GGA-PBEsol predicts that Mo2K3O7Cl in No. 194 (remark: doubtful) has a mean electron mass of 3.20 m_e.
GGA-PBEsol gives SnCsI2Br perovskite in No. 123 (remark: doubtful: the gap is so narrow that the bands may be crossed or inverted) a theoretical band gap of 0.09 eV. Measurements on SnCsI2Br (phase not stated) find an optical gap of 1.37 eV (Tauc plot).
GGA-PBE gives LuCuSn in P63mc (+1.6% biaxial strain in the (10-10) plane) a density of states within about 0.2 eV of the Fermi level of 0.152 states/eV per atom.
PET-MAD-S 1.6 (machine-learned potential) predicts that Ru5Nb2Ta2Ti in No. 123 (+1.5% biaxial strain parallel to (001)) has an energy relative to the unstrained cell of 3.218 meV/atom and a mean in-plane stress, positive in tension of 2.259 GPa.